HSE06 ΔSCF on r2SCAN geometries predicts that a Zn atom (neighbours O at 1.89, 2.06 and 2.08 Å; H at 1.74 Å; nearest metal Zn at 2.94 Å; 1.74 Å from the defect) at an O vacancy holding two H (charge +2; as one H on metal and a hydroxyl; the missing O was bonded to 1 In and 2 Zn; nearest metals Zn at 1.7 Å, In at 2.1 Å, Zn at 2.5 Å, In at 3.4 Å and In at 3.5 Å) in amorphous InZnO_x (In/Zn = 2/1) (remark: not checked against measurements; a learned potential made the glass; without the cell's charged background, about 0.2 eV higher per unit of positive charge) has a ΔBE(Zn 2p) relative to the Zn mean in the defect-free film of 0.84 eV. r2SCAN ΔSCF predicts that a Zn atom (neighbours O at 1.95, 1.95 and 2.05 Å; H at 1.75 Å; nearest metal Zn at 2.86 Å; 1.75 Å from the defect) at interstitial H (charge -1; as H on metal; nearest metals Zn at 1.7 Å, Zn at 1.8 Å, Zn at 1.9 Å, Zn at 2.6 Å and Zn at 3.3 Å) in amorphous Ga-Zn oxide (Ga:Zn = 1:2) (remark: not checked against measurements; a learned potential made the glass; usually not the lowest form at this charge; without the cell's charged background, about 0.2 eV higher per unit of positive charge) has a ΔBE(Zn 2p) relative to the Zn mean in the defect-free film of 0.40 eV.